Calculated properties

CaYBiSe4 (Pnma), (001) surface / r2SCAN+rVV10 / ionization potential 5.79 eV
monoclinic Mg3TeSe2 (Cc, #9), (010) face / r2SCAN+rVV10 / ionization potential 6.35 eV